Computed values

Q: What does MACE-MPA-0 (machine-learned potential) give for HgZnSeS (space group #160) (4 + 4 superlattice)?
A: The average volume per atom is 25.3 Å3/atom.

Task: estimate the MACE-MPA-0 (machine-learned potential) result for Si3Ge3Sn2 (space group Pm) (1 + 1 superlattice).
Answer: bulk modulus K 64 GPa

Task: estimate the RPBE result for HfTaCN (space group #160) (remark: doubtful: it includes the strain energy of another functional's geometry).
Answer: E_form -1.03 eV per atom

Task: estimate the LAK result for a sheet of WSeTe (two layers, turned 180°, Se over a hollow).
Answer: calculated Eg 0.86 eV

Q: What does DFT (PBE) give for LaCeCu2Sn2 (space group #164) (1 + 1 superlattice)?
A: The magnetic moment is 0.15 μB/atom.

Q: What does DFT (r2SCAN) give for Ba2TaSnO6 (space group P4/mmm)?
A: The average volume per atom is 14.5 Å3/atom.

Q: What does DFT (PBE) give for a sheet of PtS2 (two layers, turned 180°, S over S)?
A: The calculated direct band gap is 1.485 eV.

Q: What does PET-OMAD-S+D3(BJ) (machine-learned potential) give for ordered Hf0.5Zr0.5O2 (space group #29) (2 + 2 superlattice)?
A: The average volume per atom is 10.9 Å3/atom.

Q: What does hybrid DFT (HSE06) give for AlPS2Se2 (space group P-4)?
A: The calculated Eg is 2.64 eV.

Q: What does PBE+D3 give for MgZnSSe (space group Pm) (1 + 1 superlattice)?
A: The calculated Eg is 1.84 eV.

Q: What does hybrid DFT (HSE06) give for a two-dimensional crystal of bismuth telluride (two layers, parallel, Te over a deeper Te)?
A: The calculated Eg is 0.88 eV.

Task: estimate the DFT (PBE) result for IrPd (space group P4/mmm) (1 + 1 superlattice).
Answer: electronic density of states near the Fermi level (within about 0.4 eV) 1.287 states/eV per atom

Q: What does PBEsol0 give for a two-dimensional crystal of tungsten disulfide (two layers, parallel, S over W) (remark: doubtful)?
A: The ionization potential (IP) is 6.05 eV.

Task: estimate the DFT (PBE) result for CoPdPtNi2 (space group Pm) (1 + 1 superlattice) (remark: doubtful: it includes the strain energy of another functional's geometry).
Answer: E_form 0.04 eV per atom

Task: estimate the DFT (PBEsol) result for TaNbAsP (space group #25) (1 + 1 superlattice).
Answer: electronic density of states near the Fermi level (within about 0.4 eV) 0.246 states/eV per atom

Task: estimate the DFT (r2SCAN) result for ThGeTe (space group #139).
Answer: calculated Eg 0.00 eV

Task: estimate the DFT (LDA) result for Pd2CoNiSi4 (space group #99) (1 + 1 superlattice).
Answer: electronic density of states near the Fermi level (within about 0.4 eV) 0.297 states/eV per atom

Q: What does PBEsol+D3 give for a two-dimensional crystal of BiSbSe3 (two layers, parallel, Se over a deeper Se)?
A: The bilayer E_bind per unit area is 0.483 J/m^2.

Task: estimate the LAK result for LiMg (space group P-6m2) (1 + 1 superlattice).
Answer: average volume per atom 21.2 Å3/atom

Task: estimate the PET-OMAD-S (machine-learned potential) result for TiMoSeS (space group #156).
Answer: E_form -0.86 eV per atom

Task: estimate the DFT (LDA) result for a two-dimensional crystal of cobalt iodide (two layers, parallel, I over a deeper I).
Answer: electronic density of states near the Fermi level (within about 0.2 eV) 0.914 states/eV per atom, spin polarisation near the Fermi level 90.50 % and max. atomic spin moment ms 0.844 μB

Task: estimate the DFT (r2SCAN) result for IrPt (space group #166) (1 + 1 superlattice).
Answer: electronic density of states near the Fermi level (within about 0.4 eV) 1.265 states/eV per atom, unscreened plasma energy averaged over polarisation directions 8.480 eV, ħω_p,ab 8.265 eV, ωp ∥ c 8.895 eV, (ρλ)_avg over directions 4.273 10⁻¹⁶ Ω m² and ρλ figure of merit for basal-plane transport 4.428 10⁻¹⁶ Ω m²

Task: estimate the SevenNet-l3i5 (machine-learned potential) result for Pt2NiPdGe4 (space group #4) (2 + 2 superlattice).
Answer: E_form -0.44 eV per atom

Q: What does PBE+D3(BJ) give for a two-dimensional crystal of niobium disulfide (two layers, parallel, S over Nb)?
A: The electronic density of states near the Fermi level (within about 0.2 eV) is 0.848 states/eV per atom and the bilayer E_bind per unit area is 0.524 J/m^2.